| Compound | Symmetry | Case | Theory | Remark | Result | experiment |
|---|---|---|---|---|---|---|
| KMgBiI6 | P312 | - | DFT-PBEsol | - | bulk modulus B_0 11 GPa | - |
| HfZrTiRuN4 | P2/m | (001) in-plane biaxial strain of +4.5% | DFT-PBEsol | - | mean atomic volume 11 Å³ per atom | - |
| cadmium(II) selenide (CdSe) | Cmcm | - | r2SCAN+rVV10 | - | mass density 6.419 g/cm3; average nearest-neighbor distance 2.758 Å; lattice parameter along the a axis 3.884 Å; lattice constant b 12.94 Å; unit-cell edge length c 3.940 Å; mean distance d_avg of the 5 nearest atoms from the Cd site 2.788 Å | CdSe (cadmoselite, wurtzite type, P63mc): density 5.66 g/cm³ (X-ray density) |
| Ba2Sr4N3H3 | C2/m | (010) in-plane biaxial strain of +0.5% | DFT-HSE06 | doubtful | harmonic average of the effective mass of holes over crystal directions 1.712 m_e | - |
| ordered In0.5Al0.5BN2 | P3m1 | - | TASK | - | optical absorption threshold at 10 per micron 4.025 eV; 589 nm reflectivity 15.07 %; refractive index at 589 nm 2.263; extinction coefficient at 589 nm 0.104; refractive index at 193 nm 2.554; extinction coefficient at 193 nm 0.598 | - |
| CdRhSi2 | P4/nmm | - | DFT-PBEsol | - | mean atomic volume 16 Å³ per atom | - |
| Pd3Sn4 | R-3m | - | vdW-DF2 | - | enthalpy of formation -0.3 eV/atom | - |
| MnReB8 | P2/m | - | WC | - | average DOS within approximately ±0.2 eV of the Fermi level 0.232 states/eV per atom; near-E_F spin polarization -12.80 %; largest local spin magnetic moment μ_spin 0.567 μB | - |
| CaCu6Ga2 | P4/mmm | - | BLYP | doubtful: it includes the strain energy of another functional's geometry | enthalpy of formation -0.1 eV/atom | - |
| ordered In0.5Ga0.5As | R-3m | - | OFR2 | - | average DOS within approximately ±0.4 eV of the Fermi level 0.548 states/eV per atom | - |
| elemental nitrogen (N) | C222_1 | at 2 GPa | HSE06+BSE | - | 50th-percentile optical transition energy 12.71 eV | - |
| Ba3HfSnO7 | I4mm | - | DFT-PBEsol | - | mean atomic volume 15 Å³ per atom | - |
| Ga4Al3P4As3 | R3m | - | DFT-PBEsol | - | enthalpy of formation -0.4 eV/atom | - |
| NiPdSi2O8 | Imm2 | - | PBEsol+DMFT | - | largest paramagnetic-state d-shell local moment at long times 0.044 μB; largest instantaneous d-electron local moment 1.178 μB | - |
| MnPt3Ni4 | P4/mmm | (001) in-plane biaxial strain of +1% | DFT-PBEsol | not the ground state | strain energy 1.479 meV atom⁻¹; avg. in-plane stress (+ = tension) 1.899 GPa | - |
| RhNiCu3Al5 | P4mm | - | DFT-r2SCAN | - | mean atomic volume 13 Å³ per atom | - |
| CS14 | R-3m | - | r2SCAN-L | - | electron effective mass m* 0.74 m_e | - |
| W3Se2Te4 | P3m1 | - | r2SCAN+rVV10 | - | mean atomic volume 25 Å³ per atom | - |
| K2PdSe2 | Cmc21 | - | DFT-HSE06 | - | calculated minimum direct band gap 2.415 eV | - |
| Al5Sb3Te3 | Pmm2 | - | DFT-PBEsol | - | harmonic average of the effective mass of holes over crystal directions 0.579 m_e | - |
| Eu4Sb2O | I4/mmm | (001) in-plane biaxial strain of +1.6% | DFT-r2SCAN | doubtful: the average over energy may be far from the value at the Fermi level itself, and can even change the other way | average DOS within approximately ±0.2 eV of the Fermi level 0.360 states/eV per atom | - |
| CaAuSb | P6_3mc | (10-10) in-plane biaxial strain of +0.8% | DFT-HSE06 | - | average DOS within approximately ±0.2 eV of the Fermi level 0.021 states/eV per atom | - |
| Cs2IrBr5 | P4/mmm | - | MACE-MPA-0 (machine-learned potential) | - | mean atomic volume 39 Å³ per atom | - |
| SrPbHf2O6 | Imm2 | +0.75% biaxial strain in the (100) plane | DFT-PBEsol | - | calculated bandgap energy 3.4 eV | - |